Simulation summary

Within r2SCAN+SOC, a BaSrSi(110) slab (F-43m) (slab thickness = 5.5 Å) is found to have an E_vac − E_VBM of 2.48 eV.
Within vdW-DF-cx, an ordered CdS0.5Se0.5(110) slab (I-42d) (slab thickness = 8.4 Å) is found to have an E_vac − E_VBM of 5.91 eV.
a hexagonal LaBr3(0001) slab (slab thickness = 6.7 Å) was studied in r2SCAN+D4, where its E_vac − E_VBM equals 6.79 eV.
a Ga2Al2N3P(11-20) slab (R3m) (slab thickness = 6.5 Å) was studied in HISS, where its E_vac − E_VBM equals 5.60 eV.
Within HSE, a Cs2CuBrCl6(100) slab (I4/mmm) (slab thickness = 15.0 Å) is found to have an E_vac − E_VBM of 7.45 eV.
A (001) film of Sr2SbBr (about 10 Å thick ({100} on the underlying cubic axes), with Bi for the outermost Sb) was studied in GGA-PBEsol, where its E_vac − E_VBM equals 3.86 eV.
a RbTlAu2I4(001) slab (I222) (slab thickness = 4.3 Å) was studied in SCAN+rVV10 (remark: doubtful: the result may owe much to the strain of another method's geometry), where its E_vac − E_VBM equals 6.22 eV.
The (001) surface of RbMnO4 (Pnma) (3.8 Å film) was studied in r2SCAN+SOC, where its E_vac − E_VBM equals 7.63 eV.
Within GGA-PBEsol, a CsOsNO3(010) slab (Pnma) (slab thickness = 3.6 Å) is found to have an E_vac − E_VBM of 6.76 eV.
The (11-20) surface of K2CuIrH6 (P-3m1) (5.6 Å film) was studied in HSE, where its E_vac − E_VBM equals 4.13 eV.
A (100)-cut slab of Rb2NiSb2 (approximately 7 Å thick, indexed in the ordered unit cell, with P on the outermost Sb sites) was studied in HSE12, where its E_vac − E_VBM equals 2.53 eV.
an YSbS3(010) slab (P21/m) (slab thickness = 10.1 Å) was studied in GGA-PBEsol, where its E_vac − E_VBM equals 4.94 eV.
Within BLYP, a ZnAl2Se4(101) slab (I-42m) (slab thickness = 4.9 Å) is found to have an E_vac − E_VBM of 5.88 eV.
The (100) surface of ZrTiO4 (P-421m) (4.7 Å film) was studied in LDA+U, where its E_vac − E_VBM equals 7.82 eV.
a CaBi2O6(11-20) slab (P-31m) (slab thickness = 5.5 Å) was studied in GGA-PBEsol, where its E_vac − E_VBM equals 7.22 eV.
an orthorhombic GdCrO3(001) slab (slab thickness = 10.5 Å) was studied in HISS (remark: not the ground state), where its E_vac − E_VBM equals 6.58 eV.
Within HSE, an ordered Cs0.5Li0.5I(001) slab (Immm) (slab thickness = 8.6 Å) is found to have an E_vac − E_VBM of 6.39 eV.
Within GGA-PBEsol, a (110)-cut slab of Ba2AuP (thickness ≈ 8 Å, indices referred to the ordered cell) is found to have an E_vac − E_VBM of 3.00 eV.
an ordered Mg0.5Cd0.25Zn0.25O(100) slab (I-42m) (slab thickness = 7.1 Å) was studied in HSE, where its E_vac − E_VBM equals 6.83 eV.
a Tl2ZnSnSe4(100) slab (I-42m) (slab thickness = 4.0 Å) was studied in HSE, where its E_vac − E_VBM equals 6.00 eV.
a K5H4F(100) slab (Immm) (slab thickness = 5.9 Å) was studied in HSE, where its E_vac − E_VBM equals 4.08 eV.
A sheet of PbCdBr2I2 (C2/m) (3 layers) was studied in LDA, where its E_vac − E_VBM equals 6.59 eV.
The (11-20) surface of ZnO (R3m) (9.7 Å film) was studied in GAM, where its E_vac − E_VBM equals 5.96 eV. Experimentally, ZnO (P63mc) has an ionisation energy of 7.82 eV (photothreshold).
Within HSE, a CsAsF4(100) slab (C2) (slab thickness = 11.4 Å) is found to have an E_vac − E_VBM of 7.67 eV.